Calculated properties

At the DFT (PBEsol) level, NaLuO2 (No. 194) (uniaxial strain ε = -2% along [1-100]) (remark: without LO-TO splitting) shows a top optical phonon of 513 cm⁻¹.

According to DFT (PBEsol), CsOsF6 (No. 148) (uniaxial strain ε = -3% along [1-100]) (remark: without LO-TO splitting) has a top optical phonon of 664 cm⁻¹.

According to r2SCAN meta-GGA, Si4C3Ge (No. 121) (under 5 GPa pressure) (remark: without LO-TO splitting) has a top optical phonon of 767 cm⁻¹.

At the HSE06 hybrid DFT level, Ti2ZnGa (No. 123) (remark: without LO-TO splitting) shows a top optical phonon of 256 cm⁻¹.

At the PET-OMat-S (machine-learned potential) level, Heusler TiCu2Al (remark: without LO-TO splitting) shows a top optical phonon of 282 cm⁻¹.

According to HSE06 hybrid DFT, V3Mo2 (No. 166) (-2.25% uniaxial deformation along [0001], cell otherwise fixed) (remark: without LO-TO splitting) has a top optical phonon of 295 cm⁻¹.

According to r2SCAN meta-GGA, Cu2HgPbSSe3 (No. 8) (lattice fixed to that of Cu2HgGeSSe3) (remark: without LO-TO splitting) has a top optical phonon of 328 cm⁻¹.

According to DFT (PBEsol), Cs2SnHgBr6 (R-3) (remark: without LO-TO splitting) has a top optical phonon of 131 cm⁻¹.

According to PET-OMat-S (machine-learned potential), LuAl2Si2 (No. 164) (+1.6% (0001) biaxial strain) (remark: without LO-TO splitting) has a top optical phonon of 354 cm⁻¹.

At the DFT (PBEsol) level, Cu2CdGeSe3Te (No. 8) (remark: without LO-TO splitting) shows a top optical phonon of 251 cm⁻¹.

At the r2SCAN meta-GGA level, BaMoF6 (No. 148) (remark: doubtful: the run may have ended in a false, metastable or unconverged electronic or spin state; without LO-TO splitting) shows a top optical phonon of 628 cm⁻¹.

According to DFT (PBEsol), HfZr3Ta4N4 (No. 107) (remark: without LO-TO splitting) has a top optical phonon of 588 cm⁻¹.